Simulation summary

Ba2SbBSe5 in P-1
functional: r2SCAN+rVV10
formation enthalpy: -1.23 eV/atom

MnFeSe2 in I-42d
functional: r2SCAN
crystal density: 4.72 g/cm³
energy relative to competing phases: 62 meV/atom
E_coh: 3.85 eV/atom

Ge4P3H7 in R3
functional: r2SCAN
volume: 18.2 Å^3/atom

Ni2SnSeS3 in Amm2
functional: r2SCAN
formation enthalpy: -0.41 eV/atom

EuGdN2 in P4/nmm
functional: r2SCAN
net spin moment: 0.00 μB/atom

BaAuBi in P6_3/mmc
functional: r2SCAN+rVV10
formation enthalpy: -0.92 eV/atom

WTeSe in Pm
functional: r2SCAN+rVV10
formation enthalpy: -0.32 eV/atom

Mn2ScO4F in R-3m
functional: r2SCAN+U
crystal density: 4.26 g/cm³
energy relative to competing phases: 130 meV/atom